At the SevenNet-0 (machine-learned potential) level, rhombohedral germanium telluride (-1% biaxial strain in the (11-20) plane) shows a lowest optical phonon at the zone centre (negative if imaginary) of 77.64 cm⁻¹. At the GFN1-xTB (tight binding) level, SnSi7 [P-43m] (-0.5% biaxial strain in the (001) plane) shows a lowest optical phonon at the zone centre (negative if imaginary) of 70.58 cm⁻¹. According to SevenNet-0 (machine-learned potential), InAlSn4N2 [P-6m2] has a lowest optical phonon at the zone centre (negative if imaginary) of -31.56 cm⁻¹. At the r2SCAN+rVV10 level, Bi5AsSe3Te3 [P3m1] shows a lowest optical phonon at the zone centre (negative if imaginary) of 16.04 cm⁻¹. At the GGA-PBEsol level, ZnCdSSe [R3m] (+1% biaxial strain in the (0001) plane) shows a lowest optical phonon at the zone centre (negative if imaginary) of 46.09 cm⁻¹. At the GGA-PBE level, WNi2Al [Fm-3m] shows a lowest optical phonon at the zone centre (negative if imaginary) of 145.6 cm⁻¹. According to PET-OMat-S (machine-learned potential), NbTaC2 [P-6m2] (-2.4% biaxial strain in the (0001) plane) has a lowest optical phonon at the zone centre (negative if imaginary) of 133.0 cm⁻¹. At the EAM (force field) level, Al2Cu2Co [Imm2] (remark: doubtful: it relaxed to a cell whose proportions differ from the given one's by over 8%) shows a lowest optical phonon at the zone centre (negative if imaginary) of 65.65 cm⁻¹. At the GFN1-xTB (tight binding) level, MoWS2Se2 [P-6m2] (remark: doubtful: it relaxed to a cell whose proportions differ from the given one's by over 8%) shows a lowest optical phonon at the zone centre (negative if imaginary) of 24.33 cm⁻¹. According to PET-MAD-S 1.6 (machine-learned potential), SnPtAlLi [F-43m] has a lowest optical phonon at the zone centre (negative if imaginary) of 111.1 cm⁻¹. According to revPBE, Mg2PdZn [P4/mmm] has a lowest optical phonon at the zone centre (negative if imaginary) of 101.1 cm⁻¹. At the DFT-LDA level, Cu2SeTe [P-6m2] (+0.8% uniaxial strain along [0001]) shows a lowest optical phonon at the zone centre (negative if imaginary) of 97.89 cm⁻¹. At the MACE-MPA-0 (machine-learned potential) level, Fe2PtNi [I4/mmm] shows a lowest optical phonon at the zone centre (negative if imaginary) of 142.5 cm⁻¹. At the PBE+D3(BJ) level, HfSSe [P3m1] (+3% uniaxial strain along [0001]) shows a lowest optical phonon at the zone centre (negative if imaginary) of 106.1 cm⁻¹. According to PET-OMAD-S (machine-learned potential), SbNbTe4 [Imma] has a lowest optical phonon at the zone centre (negative if imaginary) of 12.17 cm⁻¹. According to GGA-PBEsol, ZnPbS2 [Pmmn] has a lowest optical phonon at the zone centre (negative if imaginary) of -143.8 cm⁻¹. According to DFT-LDA, TaP [P-6m2] (-1.2% biaxial strain in the (0001) plane) has a lowest optical phonon at the zone centre (negative if imaginary) of 352.1 cm⁻¹. According to SevenNet-0 (machine-learned potential), WMoCuAl5 [P4/mmm] has a lowest optical phonon at the zone centre (negative if imaginary) of 80.82 cm⁻¹. At the GGA-PBEsol level, Cd5ZnS6 [P3m1] shows a lowest optical phonon at the zone centre (negative if imaginary) of 26.62 cm⁻¹. According to PBE+D3(BJ), ScAlO3 (scandium aluminate) [R3m] has a lowest optical phonon at the zone centre (negative if imaginary) of 129.7 cm⁻¹, a mean electronic relative permittivity of 4.178, a long-wavelength refractive index (mean over directions) of 2.044 and a birefringence (extraordinary less ordinary index) of -0.032. According to GGA-PBE, VOs2Al [Fm-3m] has a lowest optical phonon at the zone centre (negative if imaginary) of 191.0 cm⁻¹. At the PET-OMat-S+D3(BJ) (machine-learned potential) level, Ga2TeSe [P-6m2] (at 2 GPa) shows a lowest optical phonon at the zone centre (negative if imaginary) of 26.11 cm⁻¹. According to SevenNet-0 (machine-learned potential), Cd3Al3InSc2O12 [Cm] has a lowest optical phonon at the zone centre (negative if imaginary) of 74.12 cm⁻¹. At the SevenNet-0 (machine-learned potential) level, CuAu-ordered Ga2PAs [P-4m2] (-3% biaxial strain in the (001) plane, other dimensions held) shows a lowest optical phonon at the zone centre (negative if imaginary) of 96.48 cm⁻¹. According to GGA-PBEsol, cubic strontium stannate has a lowest optical phonon at the zone centre (negative if imaginary) of 60.67 cm⁻¹. At the MACE-MPA-0 (machine-learned potential) level, TaW3Si8 [I4/mmm] shows a lowest optical phonon at the zone centre (negative if imaginary) of 114.9 cm⁻¹. According to PET-OMat-S (machine-learned potential), HfCoF6 [Fm-3m] has a lowest optical phonon at the zone centre (negative if imaginary) of 12.97 cm⁻¹. At the MACE-MPA-0 (machine-learned potential) level, Fe3C2 [Pnma] shows a lowest optical phonon at the zone centre (negative if imaginary) of 50.44 cm⁻¹. At the DFT-LDA level, MoSiC2 [P3m1] (+3% uniaxial strain along [0001]) shows a lowest optical phonon at the zone centre (negative if imaginary) of 159.3 cm⁻¹. According to PET-MAD-S 1.6 (machine-learned potential), Ta3NbC4 [Pmmm] has a lowest optical phonon at the zone centre (negative if imaginary) of -30.28 cm⁻¹. According to GFN1-xTB (tight binding), In3GaAl3P7 [R3m] has a lowest optical phonon at the zone centre (negative if imaginary) of 31.91 cm⁻¹. At the DFT-LDA level, PtNa2 [P63/mmc] (+1% biaxial strain in the (10-10) plane) shows a lowest optical phonon at the zone centre (negative if imaginary) of -51.20 cm⁻¹.